Computed values

BeZrB, thin film exposing the (11-20) face, about 8 Å thick (on the ordered crystal's own axes), with Ti for the outermost Be; DFT-PBEsol; density of states N(E) averaged over approximately E_F ± 0.2 eV 0.722 states/eV per atom
ordered Sb2S1.5Te1.5, neutral vacant Te site (Va_Te) (6-fold site) in a sheet, 20-atom cell, from the pure elements; PET-MAD-S 1.6+D3(BJ) (machine-learned potential); defect formation enthalpy ΔH_f 1.27 eV
ordered SbAsSe1.5Te1.5 (#8), neutral vacant Sb site (Va_Sb) (site 1 of 2), 30-atom cell, from the pure elements; PET-OMAD-S+D3(BJ) (machine-learned potential); defect formation enthalpy ΔH_f 1.47 eV
BiSb3Se4Te2 (#6), 2D sheet, 2 layers; r2SCAN+D3(BJ); cleavage energy E_cl 0.33 J/m2
WMoS2Se2 (Pm), sheet, 1 layer; PBE+D3(BJ); E_vac − E_VBM 5.41 eV
MnP-type palladium monogermanide(001) (#62), 12.7 Å film; DFT-r2SCAN; workfunction 4.58 eV
HfTa2C3 (#164); DFT-PBEsol; elastic modulus C33 565.0 GPa; elastic modulus C44 258.6 GPa
Ta2NbTe6 (#12); DFT-r2SCAN (remark: doubtful: it includes the strain energy of another functional's geometry); heat of formation -0.45 eV atom⁻¹
Hf2TiS6 (#12), 2D sheet, 2 layers; DFT (LDA); cleavage energy E_cl 0.28 J/m2
Zn2PBr, 2D sheet; rev-vdW-DF2 (remark: doubtful); E_vac − E_VBM 4.38 eV
CdZn2S2Se(100) (#44), 3.9 Å film; DFT-PBEsol; surface energy σ 0.35 J/m2
germanium diselenide (#43); SevenNet-l3i5 (machine-learned potential); heat of formation -0.28 eV atom⁻¹ [expt.: GeSe2 (phase not stated): formation enthalpy = -93.2 kJ/mol (298.15 K)]
GeBi2Se2Te2 (#166); PET-OMat-S (machine-learned potential); softest optical mode frequency at q = 0 (negative if unstable) 33.08 cm^-1
CdCl2-type cobalt chloride (#166), 2D sheet, 1 layer; LAK; largest atomic spin magnetic moment 2.667 μ_B
NaScNCl (R3m); DFT-PBEsol; modulus of rigidity (Hill average) 44.79 GPa; isotropic Young's modulus in the Voigt–Reuss–Hill (VRH) scheme 111.2 GPa; elastic modulus C11 172.2 GPa; elastic modulus C12 54.64 GPa; elastic modulus C13 25.33 GPa; elastic modulus C33 111.9 GPa
wurtzite gallium arsenide(10-10), 13.7 Å film; DFT-r2SCAN; average nearest-neighbour interatomic distance 2.424 angstrom; film thickness (nucleus to nucleus) 12.03 angstrom; minimum nearest-neighbour distance 2.355 angstrom
titanium nitride(001), 8.4 Å film; DFT-PBEsol; density of states N(E) averaged over approximately E_F ± 0.2 eV 0.546 states/eV per atom
Sn3H, 2D sheet, with F for the outermost H; HSE06+D3(BJ); workfunction 7.31 eV
LiBe2PbGe(100) (#129), 7.9 Å film; DFT-PBE; surface energy σ 0.38 J/m2
RbCuTiPN (#25); SCAN (remark: doubtful: it includes the strain energy of another functional's geometry); RbCuTiN2–RbCuTiP2 mixing energy (P-4m2 endmembers as reference) 17.43 meV per atom
La2Sb (#139); DFT-PBE; density of states N(E) averaged over approximately E_F ± 0.2 eV 1.368 states/eV per atom
ordered PbHf0.25Zr0.25Ti0.5O3 (#107); MACE-MPA-0+D3(BJ) (machine-learned potential); heat of formation -2.60 eV atom⁻¹
Be3ZnO4 (#38); PBE0@PBE; calculated max. energy gap near E_F 6.233 eV; calculated energy of the lowest unoccupied state relative to the highest occupied state 6.233 eV
VW3 (Cmmm), (010) surface, 4.4 Å film; WC; density of states N(E) averaged over approximately E_F ± 0.2 eV 1.301 states/eV per atom